First-principles data

At the r²SCAN level, Sr2CaO3 (space group P-3m1) (+1% biaxial strain in the (0001) plane, other dimensions held) shows a lowest optical-branch frequency at the BZ center (negative for an imaginary mode) of 97.82 cm⁻¹.
At the LDA level, RuAl2 (space group Fddd) shows a lowest optical-branch frequency at the BZ center (negative for an imaginary mode) of 134.9 cm⁻¹.
At the PET-OMat-S (machine-learned potential) level, Nb3W (space group Pm-3n) (+2.25% shear strain between [001] and [110]) shows a lowest optical-branch frequency at the BZ center (negative for an imaginary mode) of 103.7 cm⁻¹.
According to PBEsol, tetragonal Al₃Ga₃Ni₄Ta₂ (space group I4/mmm) (same cell size and shape as V₂Ni₄Al₃Ga₃) has a lowest optical-branch frequency at the BZ center (negative for an imaginary mode) of 96.57 cm⁻¹.
According to r2SCAN+D3(BJ), rhombohedral F₆HfZn (space group R-3) (same cell size and shape as ZnTiF₆) has a lowest optical-branch frequency at the BZ center (negative for an imaginary mode) of 121.8 cm⁻¹, a direction-averaged optical dielectric constant of 2.376, an orientationally averaged refractive index in the long-wavelength limit of 1.541 and an optical anisotropy Δn (n_e − n_o) of 0.001.
According to PBEsol, wolframite-type scandium tantalate (+1.5% biaxial strain parallel to (010)) has a lowest optical-branch frequency at the BZ center (negative for an imaginary mode) of 109.7 cm⁻¹.
According to SevenNet-0 (machine-learned potential), ScZn4Al (space group F-43m) has a lowest optical-branch frequency at the BZ center (negative for an imaginary mode) of 60.33 cm⁻¹.
At the PBEsol level, tetragonal CdMg₂O₄Zn (space group I-42m) (+0.8% biaxial strain parallel to (001)) shows a lowest optical-branch frequency at the BZ center (negative for an imaginary mode) of 122.9 cm⁻¹, a direction-averaged optical dielectric constant of 4.208 and an orientationally averaged refractive index in the long-wavelength limit of 2.051.